DFT-PBEsol predicts that BaSr [P6_3/mmc, #194] has a ΔE_f of 0.01 eV per atom.
DFT-r2SCAN gives PbCdSn2Te4 [P2/m, #10] (-2.4% uniaxial strain along [001]) a mean atomic volume of 31.6 Å3/atom.
DFT-HSE06 predicts that Li3Al [Fm-3m, #225] has a calculated energy gap of 0.00 eV.
MACE-MPA-0 (machine-learned potential) gives Cd2Zn3O5 [Cm, #8] a mean atomic volume of 14.0 Å3/atom.